[r2SCAN+rVV10] clean (10-10)-oriented GaN surface, surface Ga atom (bonded to 3 N, and to F of the adsorbate; 0.1 Å below the adsorbate-free surface's top heavy atom) beside intact adsorbed XeF2, surface coverage 1.01 nm⁻² (remark: at best metastable, as a reacted form is lower): shortest Ga–N bond length = 1.83 Å, max. Ga-N bond distance = 1.94 Å, Ga–F bond length to the adsorbate = 1.95 Å